DFT results

According to PBE, PbGeTeS [Pmn2$_{1}$, no. 31] has a crystallographic density D$_{x}$ of 6.55 g/cc, a decomposition energy (negative if stable) of 33 meV per atom and an atomization energy per atom of 3.34 eV atom⁻¹.

At the r2SCAN with spin-orbit coupling level, ordered ZrI$_{1.5}$Br$_{0.5}$ [P2$_{1}$/m, no. 11] shows a VB-edge spin splitting Δ$_{v}$ from r2SCAN of 0.000 meV, a r2SCAN Rashba coefficient α$_{R}$ at the valence band maximum of 0.00 eV Å, a r2SCAN spin splitting at the conduction band minimum of 0.000 meV, an α$_{R}$ (CBM, r2SCAN) of 0.00 eV Å and a ΔE$_{valley}$ (VBM, r2SCAN) of 0.000 meV.